{"formula": "HBO2", "sg": "Cc", "lab value": "HBO2 (phase not stated): formation enthalpy -794.25 kJ/mol (298.15 K)", "xc": "r2SCAN0", "formation energy from the elements [eV/atom]": -2.00}
{"formula": "triclinic CaH4MgO8Si2", "sg": "#1", "xc": "r2SCAN+rVV10", "volumetric mass density [g/cm³]": 2.83, "decomposition energy ΔEd (compound minus competing phases) [meV atom⁻¹]": 72, "atomization energy per atom [eV/atom]": 5.22}
{"formula": "La6Mn4P4O7", "sg": "Cm", "xc": "DFT-r2SCAN", "net spin moment [μB/atom]": 0.00}
{"formula": "Mn3FeSe5", "sg": "I-4m2", "xc": "DFT-r2SCAN", "net spin moment [μB/atom]": 0.00}
{"formula": "monoclinic GaPSi3", "sg": "#9", "xc": "DFT-HSE06", "computed smallest direct gap [eV]": 1.83}
{"formula": "LiV2O4", "sg": "Imma", "xc": "r2SCAN+U", "formation energy from the elements [eV/atom]": -2.49}
{"formula": "AgS2Cl6", "sg": "P-1", "xc": "r2SCAN+rVV10", "net spin moment [μB/atom]": 0.00}
{"formula": "cubic MgS2", "sg": "#205", "xc": "DFT-r2SCAN", "computed electronic band gap [eV]": 2.81}